Computed values

Ce$_{4}$ThN$_{5}$H$_{4}$ (space group No. 82) | r2SCAN meta-GGA | closest Ce–N contact distance 2.32 Å | closest Ce–H contact distance 2.34 Å | closest Th–H contact distance 2.37 Å
TaAuZn2 (space group P4/mmm) | r2SCAN meta-GGA | unscreened Drude plasma energy 5.47 eV | minimum unscreened plasma energy over polarizations 4.59 eV | lowest plasmon energy ħω_pl 15.99 eV | −Re(ε)/Im(ε) at a wavelength of 633 nm 0.36 | solar absorptance of an opaque sample 38 % | luminous transmittance of a 10 nm thick film 27 %
C3H5AgOS2 (space group P21/c) | r2SCAN+rVV10 | electric field gradient V$_{zz}$ at Ag 10.7 ×10²¹ V/m² | silver electric field gradient (EFG) asymmetry parameter 0.38 | electric field gradient V$_{zz}$ at O 16.0 ×10²¹ V/m² | oxygen electric field gradient (EFG) asymmetry parameter 0.38 | O quadrupolar coupling constant C$_{Q}$ (absolute value) 9.93 MHz | maximum oxygen nuclear quadrupole resonance (NQR) frequency 2.90 MHz
TlMnRuO$_{6}$ (space group No. 149) | r2SCAN meta-GGA | O quadrupolar coupling constant C$_{Q}$ (absolute value) 4.81 MHz | maximum oxygen nuclear quadrupole resonance (NQR) frequency 1.39 MHz
NaInCr$_{2}$O$_{8}$·2H$_{2}$O (space group No. 12) | r2SCAN meta-GGA | bulk/shear modulus ratio 2.16 | longitudinal sound velocity v$_{L}$ 4.70 km/s | transverse speed of sound 2.52 km/s | Debye-averaged speed of sound 2.81 km/s | Debye temperature 372 K | κ$_{L}$,min 1.1 W/(m K)
BiN$_{2}$F$_{3}$ (space group No. 11) | r2SCAN+rVV10 | cell volume per atom 17.5 Å^3/atom
RbTlAl$_{2}$Cl$_{8}$ (space group No. 148) | r2SCAN shifted to the HSE06 gap with spin–orbit coupling | refractive index in the long-wavelength limit 1.69 | high-frequency dielectric constant ε$_{∞}$ 2.87 | n(589 nm) 1.72 | long-wavelength Δn 0.007 | Δn at 589 nm 0.008 | Abbe number V$_{d}$ 38
V$_{5}$MnRu$_{2}$ (space group No. 139) | r2SCAN meta-GGA | Re ε$_{r}$ at 633 nm wavelength 5.3 | Im(ε) at 633 nm 43
LaCrAl$_{5}$ (space group No. 123) | r2SCAN meta-GGA | Cr quadrupolar coupling constant C$_{Q}$ (absolute value) 3.13 MHz | maximum chromium nuclear quadrupole resonance (NQR) frequency 1.57 MHz
AgTaCl6 (space group R-3) | HSE06 hybrid DFT | calculated electronic band gap 3.07 eV
B2CS (space group I-42d) | r2SCAN meta-GGA | average Bader volume of B 3.0 Å³ | average Bader volume of C 12.8 Å³ | average Bader volume of S 16.6 Å³
C$_{2}$H$_{3}$N$_{3}$S (space group No. 14) | r2SCAN+rVV10 shifted to the HSE06 gap | direct absorption edge (α = 1 μm⁻¹) 4.55 eV | calculated absorption threshold measured from the band-gap energy 0.02 eV | direct absorption edge (α = 10 μm⁻¹) 4.61 eV | α at 589 nm (direct transitions only) 0.00 per μm | ideal PCE at 0.5 μm absorber thickness (direct transitions only) 0.0 %